{"compound": "HfO2:Al (Pca2₁, Al on 6.25% of cation sites, 1.56% of O sites vacant for charge balance), dopants filling adjacent (010) cation planes in turn", "system": "free of stress, Hf30Al2O63 per cell, easiest unconstrained route found for 180° polarization switching in 32 formula units", "method": "PBEsol", "remark": "not checked against measurements", "polarization reversal barrier [meV per formula unit]": 22.7}
{"compound": "clean (111) surface of bixbyite In2O3", "system": "reaction In(CH3COO)2* + CH3COOH(g) → In(CH3COO)3* + H* (on O) at a top In atom (originally bonded to 5 O), surface unit cell of 1.78 nm²", "method": "rev-vdW-DF2//r²SCAN+rVV10", "remark": "not checked against measurements; a state may be metastable", "ligand uptake energy (negative = exothermic) [eV]": -1.44}
{"compound": "reactant complex of the gas-phase reaction Ru(cyclo[CHCHCHCHN])(EtCp) + Si(OH)4 → Ru(OSi(OH)3)(EtCp) + cyclo[CHCHCHCHNH]", "system": "singlet; second reactant: a molecular model of a silanol, in a model with no Si-H; surface modeled: silica", "method": "PBE0-D3(BJ)//ωB97X-D3(BJ)", "remark": "not checked against measurements", "H(298 K) − ΣH(free reactants, 298 K) [kJ mol⁻¹]": -52.2}
{"compound": "coincidence interface of W(001) with TiN(001)", "system": "lattices matched 8:9 by surface cells, in-plane rotation 45°, TiN lattice strained to fit by -0.2% and -0.2%", "method": "r2SCAN", "remark": "not checked against measurements; an idealized interface; a lower structure may exist", "work of cleaving inside the W, leaving its interfacial layer attached [J/m2]": 5.62}
{"compound": "a-Al2O3 with a surface OH coverage of 7.2 per nm²", "system": "reaction O-H* + WCl5 → O-WCl4* + HCl at a full inhibitor layer of aniline (bound by aniline + OH* → C6H6N* + H2O; 4.5 per nm²), less one molecule per cell,, in-plane cell area 1.11 nm², pressure of the gas 10 Pa", "method": "transition-state theory on HSE06-D3(BJ)//r²SCAN+rVV10", "remark": "not checked against measurements; a surface atom is drawn up, over an unknown barrier; an unconfirmed saddle; one patch of a glass that a learned potential made; the slab has a lower form; with estimated vibrations", "log k (base 10, k in s⁻¹) for the surface reaction from the adsorbed state at 400 °C": -2.0}
{"compound": "aqueous [TiOCl4]²⁻", "system": "square pyramidal, singlet", "method": "B3LYP-D4/C-PCM with no outer waters", "d(Ti–Cl) [Å]": 2.414, "Ti–O_oxo distance [Å]": 1.639}
{"compound": "neutral La atom interacting with a neutral Lu atom in vacuum", "system": "lowest-energy electronic solution found, vs. two non-interacting atoms", "method": "scalar-relativistic Hartree-Fock", "remark": "not checked against measurements", "interaction energy ΔE_int at 0.4 Å [eV]": 8496.8, "interaction energy ΔE_int at 0.45 Å [eV]": 5846.4, "interaction energy ΔE_int at 0.5 Å [eV]": 4158.3, "interaction energy ΔE_int at 0.6 Å [eV]": 2260.1, "interaction energy ΔE_int at 0.7 Å [eV]": 1287.6, "interaction energy ΔE_int at 0.8 Å [eV]": 766.1}
{"compound": "adsorbate-free Cu (111) facet", "system": "surface Cu atom (bonded to 9 Cu, and to Cl of the adsorbate; level with the adsorbate-free surface's top heavy atom; one of 3 alike) beside the adsorbed product of the step SiH2Cl2 → SiH2Cl* + Cl*, surface concentration Γ = 1.14 nm⁻²", "method": "RPBE ΔSCF on r²SCAN+rVV10 geometries", "remark": "its lab check passed, but had no case like this; the product may have lower forms", "Cu 2p3/2 binding energy (referenced to the Fermi level, calibrated to one measured line) [eV]": 932.59, "Cu 2p3/2 binding energy shift relative to the substrate peak [eV]": -0.22}